DFT results

YbCrO3 (Pnma), neutral point defect v_O (4-fold site), vs. pure elements, 40 atoms/cell / r2SCAN (remark: doubtful: it includes the strain energy of another functional's geometry) / defect formation energy 6.14 eV
MgZn6O7 (Imm2), neutral point defect O_i, vs. pure elements, 28 atoms/cell / MACE-MPA-0 (machine-learned potential) / defect formation energy 1.42 eV
CrAg3S4 (I-42m), neutral point defect v_Cr, vs. pure elements, 32 atoms/cell / r2SCAN / defect formation energy 5.35 eV
Ba2MgPd4In3 (P-4m2), neutral point defect Mg_Pd (site 1 of 3), vs. pure elements, 30 atoms/cell / r2SCAN / defect formation energy 1.15 eV
CaFeTeO6 (P312), neutral O interstitial, 27-atom cell, from the pure elements / LDA (remark: doubtful: it includes the strain energy of another functional's geometry) / defect formation energy 1.79 eV
In3SeF7, neutral point defect v_F (site 1 of 3) in a sheet, vs. pure elements, 33 atoms/cell / r2SCAN / defect formation energy 5.02 eV
PbSnS2 (C2/m), neutral S vacancy (site 4 of 4), 48-atom cell, from the pure elements / SevenNet-0 (machine-learned potential) / defect formation energy 0.78 eV
Ba2Rh3PdSb4 (P-4m2), neutral point defect v_Sb (site 3 of 3), vs. pure elements, 30 atoms/cell / PET-MAD-S 1.6 (machine-learned potential) / defect formation energy 2.73 eV
CrPt6Sb (P4/mmm), neutral point defect v_Pt (next to 8 Pt and 4 Sb), vs. pure elements, 32 atoms/cell / r2SCAN / defect formation energy 0.02 eV
TiMo3S7Se (Pm), neutral S vacancy (site 4 of 7), 24-atom cell, from the pure elements / HSE06+D3(BJ) (remark: doubtful: it includes the strain energy of another functional's geometry) / defect formation energy 2.25 eV
SrW4O12 (Im-3m), neutral H interstitial, 34-atom cell, from the pure elements / HSE06 (remark: doubtful: it includes the strain energy of another functional's geometry) / defect formation energy 3.78 eV
NbPtCu (P-6m2), neutral point defect v_Nb, vs. pure elements, 36 atoms/cell / HSE06 (remark: doubtful: it includes the strain energy of another functional's geometry) / defect formation energy 3.47 eV
GaAl3As2Sb2 (R3m), neutral point defect Sb_As (next to 4 Al), vs. pure elements, 32 atoms/cell / PET-OMat-S (machine-learned potential) / defect formation energy 0.59 eV
Sc4InBiO (P2_1/m), neutral point defect v_Sc (site 3 of 3), vs. pure elements, 28 atoms/cell / MACE-MPA-0 (machine-learned potential) / defect formation energy 1.03 eV
Cd3ZnSe3Te (Pm), neutral Zn-on-Cd antisite (site 1 of 3), 32-atom cell, from the pure elements / PBEsol / defect formation energy -0.08 eV
Mg3WPt12 (P4/mmm), neutral point defect v_Pt (site 2 of 5), vs. pure elements, 32 atoms/cell / r²SCAN+SOC / defect formation energy 1.56 eV
Ti3Ir2Si3 (Cmcm), neutral point defect Ti_Si (next to 2 Ir and 7 Ti), vs. pure elements, 48 atoms/cell / PBEsol / defect formation energy 2.12 eV
PtNiAl2 (I-4m2), neutral point defect Al_Pt, vs. pure elements, 36 atoms/cell / HSE06 (remark: doubtful: it includes the strain energy of another functional's geometry) / defect formation energy 1.75 eV
MgHf2O5 (Cmc2_1), neutral point defect Hf_Mg, vs. pure elements, 32 atoms/cell / HSE06 / defect formation energy 2.21 eV
La2PtPd5 (Pbam), neutral point defect La_Pd (site 1 of 3), vs. pure elements, 32 atoms/cell / PBEsol / defect formation energy 1.27 eV
Sr2Pd4PAs3 (P-4m2), neutral point defect v_As (4-fold site), vs. pure elements, 40 atoms/cell / PET-MAD-S 1.6 (machine-learned potential) / defect formation energy 0.66 eV
MgIr2In (Fm-3m), neutral In vacancy, 32-atom cell, from the pure elements / BEEF-vdW (remark: doubtful) / defect formation energy 3.78 eV
ZrVTe4, neutral point defect Va_Zr in a sheet, vs. pure elements, 36 atoms/cell / r²SCAN+rVV10 (remark: doubtful: it includes the strain energy of another functional's geometry) / defect formation energy 4.68 eV
oxide argyrodite Li6PO5Br, neutral point defect O_i, vs. pure elements, 52 atoms/cell / r2SCAN (remark: doubtful: the run may have ended in a false, metastable or unconverged electronic or spin state) / defect formation energy 4.75 eV
La2CoAl8 (P4/mmm), neutral Al vacancy (site 3 of 3), 33-atom cell, from the pure elements / PBEsol / defect formation energy 1.88 eV
Li2HgBr4 (P-42m), neutral point defect v_Li, vs. pure elements, 28 atoms/cell / optB88-vdW / defect formation energy 4.13 eV
N2H3I3 (P2_1/m), neutral point defect v_I (site 2 of 3), vs. pure elements, 32 atoms/cell / r²SCAN+rVV10 / defect formation energy 1.16 eV
YSc4In3N8 (C2/m), neutral point defect v_N (next to 2 In and 4 Sc), vs. pure elements, 32 atoms/cell / r2SCAN / defect formation energy 3.10 eV
Sn2GeSi (I-42d), neutral point defect v_Ge, vs. pure elements, 32 atoms/cell / PET-OMAD-S (machine-learned potential) / defect formation energy 1.62 eV
Zr2Sn (Pnma), neutral point defect v_Zr (site 1 of 2), supercell size: 24 atoms, chemical potential limit: Zr-rich / HSE06 (remark: doubtful: it includes the strain energy of another functional's geometry) / defect formation energy 2.45 eV
YZrB4 (P6/mmm), neutral point defect v_B, vs. pure elements, 24 atoms/cell / r2SCAN / defect formation energy 3.48 eV
TaNiGa (F-43m), neutral point defect v_Ni, vs. pure elements, 24 atoms/cell / r2SCAN / defect formation energy 2.92 eV